Simulation summary

Calculations on a neutral P vacancy in Al2AsP (space group P-4m2) (64-atom cell) with PBE yield a computed widest gap near the Fermi level of 1.218 eV and a computed gap between filled and empty levels of 0.000 eV.
With r2SCAN, we obtain for a neutral Si-on-C antisite defect (SiC) (site 3 of 3) in C₆Si₅Sn (space group No. 5) (periodic cell with 36 atoms) a computed widest gap near the Fermi level of 1.159 eV and a computed gap between filled and empty levels of 1.159 eV.